Relaxed structures from a DFT study of Ge on Sb's site at the Ga core of the 90° Shockley partial in GaSb (F-43m)

They can include metastable forms and reference structures, such as a clean host or a free molecule. Learned potentials proposed many of the starting structures, and made any amorphous part.

The defect in the dipole's cell (Ga288GeSb287, charge -1), relaxed in r2SCAN:
576
Lattice="21.2393 -21.3152 0.0118 23.7565 21.3152 -0.032 0 0 17.3492" pbc="T T T"
Sb 22.126 -18.21 0.012
Ga 24.603 -17.315 0.008
Sb 24.492 -14.657 0.007
Sb 16.977 -14.637 0.009
Ga 19.488 -13.75 0.013
Ga 26.957 -13.721 0.003
Sb 11.879 -11.086 0.014
Sb 19.446 -11.087 0.009
Sb 26.921 -11.078 0
Ga 21.955 -10.207 0.006
Sb 29.427 -7.564 -0.005
Sb 21.983 -7.546 0.007
Ga 24.49 -6.656 0.003
Ga 31.918 -6.703 0.016
Ga 9.318 -6.61 0.004
Ga 16.977 -6.645 -0.001
Sb 31.966 -4.051 0.016
Sb 24.606 -3.994 0.002
Ga 19.641 -3.11 -0.002
Ga 27.117 -3.096 -0.006
Sb 20.001 -0.462 0
Ga 1.242 0.445 0.032
Sb 22.848 3.104 -0.003
Sb 38.353 3.064 0.005
Sb 15.512 3.229 -0.002
Ga 25.372 4.013 -0.004
Ga 40.851 4.018 -0.011
Ga 17.988 4.052 0.001
Sb 33.098 6.61 0.021
Sb 18.063 6.685 0.004
Sb 25.497 6.67 -0.003
Ga 35.629 7.534 -0.008
Ga 20.547 7.565 -0.003
Ga 28.02 7.554 0.001
Sb 13.124 10.178 -0.018
Sb 20.575 10.211 0.001
Sb 28.065 10.217 -0.003
Ga 15.607 11.043 0.025
Ga 23.062 11.111 -0.009
Ga 30.583 11.11 0.009
Sb 23.028 13.767 -0.011
Sb 30.563 13.777 -0.014
Ga 18.055 14.573 -0.015
Ga 25.522 14.66 -0.016
Sb 25.429 17.317 -0.024
Ga 20.409 18.181 -0.017
Sb 3.784 -0.451 0.091
Ga 8.595 0.408 0.059
Ga 33.073 3.917 0.068
Sb 15.584 13.681 0.067
Ga 34.466 -3.261 0.188
Ga 14.94 0.668 0.34
Sb 34.985 -0.682 0.694
Ga 12.649 0.652 1.335
Sb 37.625 -0.655 1.92
Sb 13.225 -3.861 1.998
Sb 11.874 3.147 2.021
Sb 30.626 -11.103 2.144
Ga 13.175 -6.549 2.092
Ga 15.85 -3.051 2.142
Sb 31.101 -0.496 2.121
Ga 26.272 0.463 2.093
Ga 42.52 0.47 2.138
Ga 7.035 4.045 2.117
Ga 14.283 4.141 2.133
Ga 9.417 7.584 2.096
Sb 21.663 17.289 2.148
Ga 24.136 18.192 2.142
Sb 18.393 -18.193 2.178
Ga 20.885 -17.296 2.181
Sb 20.756 -14.643 2.177
Sb 28.191 -14.629 2.152
Ga 15.66 -13.793 2.179
Ga 23.25 -13.759 2.173
Sb 15.652 -11.105 2.169
Sb 23.203 -11.102 2.171
Ga 33.126 -10.29 2.159
Ga 10.626 -10.156 2.191
Ga 18.176 -10.207 2.18
Ga 25.692 -10.204 2.172
Sb 33.114 -7.663 2.165
Sb 25.714 -7.551 2.17
Sb 10.635 -7.461 2.175
Sb 18.21 -7.534 2.185
Ga 20.737 -6.658 2.177
Ga 28.208 -6.673 2.162
Sb 5.466 -3.967 2.19
Sb 20.857 -3.994 2.181
Sb 28.3 -4.016 2.163
Ga 38.007 -3.27 2.168
Ga 30.795 -3.154 2.187
Ga 23.384 -3.094 2.167
Ga 7.98 -3.03 2.209
Sb 16.406 -0.434 2.243
Sb 23.721 -0.443 2.15
Ga 5.092 0.448 2.246
Ga 18.896 0.443 2.202
Sb 4.598 3.094 2.168
Sb 19.143 3.1 2.172
Sb 26.631 3.109 2.152
Ga 36.937 3.864 2.167
Ga 21.638 4.001 2.169
Ga 29.203 3.972 2.16
Sb 29.294 6.646 2.161
Sb 36.885 6.573 2.154
Sb 21.76 6.656 2.166
Sb 14.35 6.752 2.168
Ga 31.84 7.512 2.204
Ga 16.843 7.558 2.174
Ga 24.258 7.564 2.166
Sb 16.854 10.19 2.188
Sb 24.305 10.224 2.165
Sb 31.87 10.206 2.176
Ga 19.33 11.087 2.17
Ga 26.811 11.12 2.163
Sb 19.293 13.733 2.169
Sb 26.793 13.782 2.158
Ga 21.768 14.636 2.159
Ga 29.305 14.684 2.16
Sb 23.782 20.851 2.156
Ga 35.589 -6.817 2.276
Sb 34.287 3.012 2.291
Sb 35.563 -4.185 2.376
Sb 7.682 -0.365 2.408
Ga 33.548 0.447 2.609
Sb 12.665 -0.385 3.87
Ga 12.08 -2.984 4.225
Sb 41.233 -0.465 4.244
Ga 29.868 0.451 4.242
Ga 38.659 0.452 4.202
Ga 10.672 4.099 4.221
Sb 22.133 -18.206 4.349
Sb 16.973 -14.651 4.342
Sb 24.485 -14.66 4.343
Ga 19.486 -13.762 4.343
Ga 26.963 -13.772 4.336
Sb 19.448 -11.1 4.342
Sb 26.908 -11.125 4.335
Ga 29.389 -10.255 4.32
Ga 14.396 -10.157 4.329
Ga 21.957 -10.216 4.339
Sb 21.987 -7.557 4.339
Sb 29.38 -7.622 4.329
Sb 14.41 -7.465 4.302
Ga 31.88 -6.85 4.333
Ga 24.489 -6.657 4.336
Sb 31.881 -4.233 4.33
Sb 24.603 -4 4.332
Ga 4.128 -3.121 4.35
Ga 19.615 -3.087 4.349
Ga 27.108 -3.106 4.328
Sb 27.379 -0.451 4.303
Ga 1.257 0.455 4.327
Sb 15.431 3.095 4.277
Sb 22.863 3.105 4.334
Sb 38.322 3.097 4.32
Sb 8.205 3.22 4.324
Ga 17.916 3.98 4.335
Ga 25.389 4.009 4.324
Ga 40.848 4.004 4.307
Sb 18.033 6.635 4.341
Sb 10.655 6.73 4.25
Sb 25.513 6.673 4.327
Ga 20.52 7.531 4.334
Ga 35.631 7.513 4.335
Ga 13.126 7.595 4.335
Ga 28.037 7.567 4.326
Sb 13.118 10.219 4.34
Sb 20.56 10.184 4.333
Sb 28.09 10.239 4.327
Ga 23.046 11.094 4.334
Ga 30.615 11.15 4.336
Sb 23.015 13.75 4.329
Sb 30.624 13.837 4.327
Ga 18.056 14.596 4.347
Ga 25.508 14.641 4.325
Sb 25.395 17.297 4.318
Ga 20.419 18.199 4.313
Ga 24.61 -17.31 4.351
Sb 11.883 -11.104 4.354
Ga 16.956 -6.608 4.353
Ga 9.395 -6.498 4.356
Sb 39.223 -4.071 4.361
Sb 17.043 -3.936 4.364
Sb 9.414 -3.789 4.356
Sb 3.764 -0.462 4.35
Sb 19.983 -0.44 4.424
Ga 15.148 0.422 4.393
Ga 22.532 0.454 4.359
Sb 30.432 3.066 4.357
Sb 33.092 6.598 4.406
Ga 15.619 11.029 4.366
Sb 15.605 13.657 4.407
Ga 34.291 -3.289 4.541
Ga 33.056 3.902 4.466
Ga 8.79 0.651 4.688
Sb 33.801 -0.694 5.065
Ga 11.071 0.639 5.7
Sb 31.15 -0.668 6.261
Sb 37.668 -0.503 6.434
Ga 42.5 0.454 6.42
Sb 11.816 3.133 6.371
Ga 9.429 7.568 6.441
Sb 18.365 -18.206 6.513
Ga 20.865 -17.311 6.517
Sb 20.743 -14.654 6.517
Sb 28.19 -14.62 6.521
Ga 23.24 -13.771 6.515
Ga 15.708 -13.741 6.51
Sb 15.675 -11.071 6.495
Sb 23.191 -11.113 6.512
Sb 30.631 -11.108 6.486
Ga 33.117 -10.255 6.521
Ga 10.626 -10.162 6.523
Ga 18.197 -10.196 6.509
Ga 25.68 -10.221 6.501
Sb 25.696 -7.571 6.506
Sb 33.109 -7.628 6.53
Sb 10.634 -7.469 6.525
Sb 18.228 -7.534 6.505
Ga 20.752 -6.658 6.507
Ga 28.189 -6.711 6.501
Ga 13.17 -6.554 6.493
Sb 28.251 -4.066 6.503
Sb 5.439 -4.003 6.512
Sb 20.871 -3.999 6.505
Sb 13.213 -3.864 6.484
Ga 30.741 -3.27 6.479
Ga 37.966 -3.169 6.509
Ga 7.939 -3.059 6.522
Ga 23.397 -3.1 6.504
Sb 23.747 -0.452 6.516
Ga 26.254 0.48 6.494
Sb 4.598 3.107 6.51
Sb 19.118 3.089 6.508
Sb 26.613 3.124 6.504
Ga 14.299 3.998 6.464
Ga 21.628 3.987 6.499
Ga 29.164 4.01 6.496
Ga 37.043 3.993 6.527
Ga 7.046 4.058 6.524
Sb 14.327 6.649 6.483
Sb 21.754 6.648 6.502
Sb 29.279 6.673 6.506
Sb 36.952 6.661 6.503
Ga 16.813 7.521 6.51
Ga 24.256 7.548 6.497
Ga 31.818 7.552 6.541
Sb 16.842 10.164 6.532
Sb 24.301 10.208 6.499
Sb 31.861 10.231 6.517
Ga 19.324 11.057 6.503
Ga 26.808 11.1 6.498
Sb 19.301 13.703 6.5
Sb 26.781 13.761 6.493
Ga 21.766 14.642 6.496
Ga 29.29 14.653 6.496
Sb 21.665 17.301 6.489
Ga 24.14 18.204 6.49
Sb 23.808 20.866 6.464
Ga 35.596 -6.804 6.58
Sb 35.569 -4.173 6.648
Ga 15.803 -3.01 6.557
Sb 7.341 -0.442 6.615
Ga 4.862 0.443 6.559
Ga 18.664 0.447 6.584
Sb 34.521 3.065 6.636
Sb 16.062 -0.349 6.743
Ga 35.239 0.492 6.944
Sb 11.071 -0.426 8.206
Ga 30.133 0.454 8.544
Sb 14.441 -7.512 8.644
Ga 11.709 -3.025 8.564
Sb 27.546 -0.454 8.596
Sb 41.389 -0.468 8.626
Ga 38.906 0.436 8.554
Sb 30.47 3.096 8.636
Ga 10.683 4.076 8.561
Sb 10.646 6.706 8.608
Ga 13.129 7.549 8.649
Sb 22.126 -18.21 8.688
Ga 24.603 -17.315 8.689
Sb 24.492 -14.657 8.683
Sb 16.977 -14.637 8.685
Ga 19.488 -13.75 8.688
Ga 26.958 -13.721 8.676
Sb 11.879 -11.086 8.701
Sb 19.446 -11.088 8.685
Sb 26.921 -11.079 8.673
Ga 14.405 -10.188 8.668
Ga 21.955 -10.207 8.681
Ga 29.413 -10.211 8.654
Sb 29.427 -7.565 8.669
Sb 21.983 -7.546 8.683
Ga 24.49 -6.656 8.677
Ga 31.918 -6.703 8.691
Ga 9.317 -6.611 8.701
Ga 16.977 -6.645 8.676
Sb 31.966 -4.051 8.69
Sb 39.211 -4.102 8.654
Sb 9.207 -3.952 8.725
Sb 17.087 -3.984 8.679
Sb 24.606 -3.994 8.678
Ga 4.173 -3.108 8.708
Ga 19.64 -3.11 8.679
Ga 27.117 -3.096 8.669
Sb 20.001 -0.462 8.678
Ga 1.24 0.445 8.711
Ga 22.514 0.456 8.659
Sb 8.267 3.092 8.662
Sb 22.848 3.104 8.673
Sb 38.353 3.064 8.68
Sb 15.509 3.226 8.676
Ga 33.073 3.917 8.744
Ga 25.372 4.013 8.671
Ga 40.851 4.018 8.665
Ga 17.986 4.05 8.677
Sb 33.098 6.61 8.699
Sb 18.062 6.684 8.68
Sb 25.497 6.67 8.673
Ga 35.629 7.534 8.67
Ga 20.546 7.564 8.672
Ga 28.02 7.554 8.677
Sb 13.124 10.178 8.657
Sb 20.574 10.21 8.676
Sb 28.065 10.217 8.674
Ga 15.607 11.043 8.7
Ga 23.061 11.11 8.667
Ga 30.583 11.11 8.689
Sb 15.583 13.68 8.741
Sb 23.027 13.766 8.665
Sb 30.563 13.777 8.678
Ga 18.055 14.573 8.659
Ga 25.521 14.658 8.665
Sb 25.426 17.316 8.659
Ga 20.408 18.181 8.658
Sb 3.781 -0.452 8.777
Ga 8.598 0.407 8.766
Ga 34.466 -3.261 8.862
Ga 14.928 0.667 9.024
Sb 34.985 -0.681 9.368
Ga 12.642 0.64 10.039
Sb 37.624 -0.655 10.594
Sb 13.187 -3.851 10.719
Sb 11.872 3.143 10.7
Sb 28.19 -14.625 10.826
Ga 23.25 -13.758 10.848
Sb 15.65 -11.103 10.847
Sb 23.203 -11.102 10.845
Sb 30.627 -11.101 10.818
Ga 33.126 -10.289 10.834
Ga 25.692 -10.204 10.846
Sb 33.114 -7.663 10.839
Sb 25.714 -7.551 10.844
Ga 28.208 -6.673 10.836
Ga 13.157 -6.538 10.765
Sb 28.301 -4.016 10.838
Ga 38.007 -3.27 10.842
Ga 15.82 -3.052 10.826
Ga 23.385 -3.094 10.843
Sb 31.102 -0.496 10.796
Sb 23.722 -0.444 10.826
Ga 26.272 0.463 10.768
Ga 42.519 0.471 10.814
Sb 4.601 3.09 10.845
Sb 19.14 3.098 10.848
Sb 26.632 3.109 10.827
Ga 36.937 3.864 10.842
Ga 21.635 4 10.844
Ga 29.203 3.974 10.835
Ga 7.034 4.05 10.796
Ga 14.281 4.139 10.811
Sb 29.295 6.648 10.837
Sb 36.885 6.574 10.831
Sb 21.759 6.656 10.841
Sb 14.348 6.75 10.844
Ga 9.417 7.585 10.771
Ga 16.842 7.556 10.849
Ga 24.257 7.565 10.841
Sb 24.305 10.223 10.84
Ga 19.329 11.086 10.845
Ga 26.81 11.123 10.841
Sb 19.292 13.732 10.844
Sb 26.796 13.784 10.836
Ga 21.766 14.635 10.835
Sb 21.66 17.288 10.825
Ga 24.132 18.191 10.824
Sb 23.78 20.85 10.834
Sb 18.393 -18.193 10.853
Ga 20.885 -17.296 10.857
Sb 20.756 -14.643 10.852
Ga 15.66 -13.791 10.855
Ga 18.175 -10.206 10.855
Ga 10.622 -10.133 10.873
Sb 18.207 -7.533 10.863
Sb 10.62 -7.439 10.884
Ga 20.735 -6.659 10.853
Sb 5.503 -3.955 10.878
Sb 20.858 -3.995 10.86
Ga 30.796 -3.154 10.861
Sb 16.4 -0.439 10.922
Ga 5.105 0.443 10.93
Ga 18.889 0.441 10.878
Ga 31.84 7.517 10.88
Sb 16.853 10.189 10.863
Sb 31.871 10.211 10.856
Ga 29.305 14.697 10.855
Ga 35.589 -6.816 10.951
Ga 8.06 -3.081 11.046
Sb 34.288 3.013 10.966
Sb 35.562 -4.185 11.05
Sb 7.685 -0.397 11.1
Ga 33.548 0.447 11.284
Sb 12.644 -0.443 12.548
Ga 11.848 -3.034 12.899
Sb 41.232 -0.464 12.919
Ga 29.869 0.452 12.916
Ga 38.658 0.452 12.877
Ga 10.673 4.103 12.898
Sb 10.656 6.733 12.925
Sb 22.135 -18.206 13.024
Ga 24.612 -17.31 13.025
Sb 16.973 -14.65 13.017
Sb 24.485 -14.66 13.017
Ga 19.486 -13.761 13.018
Ga 26.962 -13.769 13.01
Sb 11.88 -11.098 13.028
Sb 19.448 -11.1 13.016
Sb 26.908 -11.123 13.01
Ga 29.389 -10.254 12.994
Ga 21.957 -10.216 13.014
Ga 14.392 -10.148 13.004
Sb 21.987 -7.557 13.014
Sb 29.381 -7.621 13.004
Sb 14.399 -7.457 12.977
Ga 31.881 -6.85 13.008
Ga 24.489 -6.657 13.011
Ga 16.946 -6.607 13.028
Ga 9.394 -6.312 13.031
Sb 31.881 -4.232 13.005
Sb 39.221 -4.071 13.036
Sb 24.605 -4 13.006
Sb 17.034 -3.935 13.038
Ge 9.397 -3.796 13.023
Ga 4.138 -3.132 13.026
Ga 19.607 -3.088 13.024
Ga 27.109 -3.106 13.002
Sb 3.764 -0.468 13.026
Sb 27.38 -0.451 12.978
Ga 1.261 0.455 13.002
Ga 22.53 0.454 13.034
Sb 15.424 3.082 12.952
Sb 22.863 3.105 13.008
Sb 30.432 3.067 13.032
Sb 38.322 3.097 12.995
Sb 8.206 3.229 13
Ga 17.908 3.974 13.009
Ga 25.389 4.011 12.998
Ga 40.847 4.005 12.982
Sb 18.03 6.631 13.015
Sb 25.515 6.675 13.002
Ga 20.517 7.529 13.008
Ga 35.63 7.519 13.01
Ga 13.126 7.597 13.01
Ga 28.039 7.574 13.001
Sb 13.119 10.221 13.015
Sb 20.558 10.182 13.008
Sb 28.096 10.247 13.001
Ga 15.619 11.03 13.04
Ga 23.044 11.093 13.008
Ga 30.618 11.177 13.011
Sb 23.014 13.749 13.004
Sb 30.657 13.863 13.002
Ga 18.055 14.596 13.022
Ga 25.506 14.642 13
Sb 25.399 17.297 12.993
Ga 20.416 18.199 12.988
Sb 19.981 -0.441 13.098
Ga 15.118 0.404 13.065
Ga 33.056 3.904 13.141
Sb 33.092 6.6 13.08
Sb 15.605 13.658 13.081
Ga 34.291 -3.288 13.216
Ga 8.776 0.66 13.361
Sb 33.802 -0.694 13.74
Ga 11.066 0.643 14.353
Sb 31.15 -0.668 14.936
Ga 8.035 -3.1 15.021
Sb 11.818 3.131 15.045
Sb 13.178 -3.854 15.113
Sb 37.667 -0.503 15.109
Ga 42.5 0.454 15.095
Ga 14.299 3.999 15.135
Ga 9.429 7.571 15.115
Ga 29.291 14.669 15.15
Sb 23.808 20.866 15.137
Sb 18.366 -18.206 15.187
Ga 20.865 -17.311 15.19
Sb 20.743 -14.653 15.191
Sb 28.189 -14.614 15.196
Ga 23.24 -13.771 15.189
Ga 15.707 -13.739 15.184
Sb 15.674 -11.069 15.167
Sb 23.191 -11.113 15.186
Sb 30.632 -11.106 15.161
Ga 33.117 -10.254 15.195
Ga 18.196 -10.195 15.183
Ga 25.681 -10.221 15.177
Ga 10.622 -10.139 15.191
Sb 25.696 -7.571 15.181
Sb 33.109 -7.627 15.204
Sb 18.226 -7.533 15.176
Sb 10.617 -7.447 15.165
Ga 20.75 -6.658 15.18
Ga 28.189 -6.71 15.175
Ga 13.152 -6.54 15.169
Sb 28.251 -4.066 15.178
Sb 5.486 -3.988 15.173
Sb 20.872 -4 15.176
Ga 30.741 -3.27 15.154
Ga 37.965 -3.169 15.184
Ga 23.398 -3.1 15.177
Ga 15.773 -3.014 15.222
Sb 23.747 -0.452 15.19
Ga 4.881 0.44 15.224
Ga 26.254 0.481 15.168
Sb 4.602 3.105 15.182
Sb 19.117 3.087 15.181
Sb 26.613 3.124 15.178
Ga 21.627 3.986 15.172
Ga 29.164 4.012 15.17
Ga 37.043 3.993 15.201
Ga 7.044 4.066 15.195
Sb 14.328 6.65 15.157
Sb 21.753 6.648 15.176
Sb 29.28 6.675 15.179
Sb 36.952 6.661 15.176
Ga 16.813 7.522 15.184
Ga 24.256 7.549 15.17
Ga 31.817 7.557 15.215
Sb 16.842 10.164 15.207
Sb 24.302 10.209 15.172
Sb 31.862 10.237 15.186
Ga 19.325 11.057 15.177
Ga 26.808 11.104 15.169
Sb 19.301 13.703 15.175
Sb 26.785 13.764 15.165
Ga 21.766 14.642 15.17
Sb 21.664 17.301 15.162
Ga 24.139 18.203 15.16
Ga 35.596 -6.804 15.254
Sb 35.569 -4.172 15.323
Sb 7.347 -0.481 15.271
Ga 18.66 0.446 15.256
Sb 34.521 3.065 15.31
Sb 16.058 -0.354 15.411
Ga 35.239 0.492 15.619
Sb 11.071 -0.422 16.868
Ga 11.709 -3.022 17.212
Ga 38.906 0.436 17.229
Ga 30.133 0.454 17.218
Ga 10.682 4.077 17.229
Ga 14.405 -10.188 17.341
Ga 29.413 -10.211 17.329
Sb 14.44 -7.512 17.308
Sb 39.211 -4.101 17.329
Sb 9.206 -3.951 17.328
Sb 17.089 -3.984 17.335
Ga 4.178 -3.106 17.346
Sb 27.546 -0.454 17.27
Sb 41.39 -0.468 17.3
Ga 22.514 0.456 17.332
Sb 8.266 3.093 17.328
Sb 30.47 3.096 17.31
Sb 10.646 6.706 17.282
Ga 13.13 7.55 17.322
